Simulation summary

At the DD-RSH-CAM level, AlPSSi (P3m1) shows a calculated E_g of 2.02 eV.
When NaTaO3 (orthorhombic, Pnma) is measured, the band gap is 4.1 eV (direct). According to HISS, cubic perovskite sodium tantalate has a calculated E_g of 4.51 eV.
According to HSE06+D3, α-oxygen (under 1.5 GPa) has a calculated E_g of 3.85 eV.
According to DD-RSH-CAM, SrO₂ (strontium peroxide) (I4/mmm) has a calculated E_g of 6.64 eV.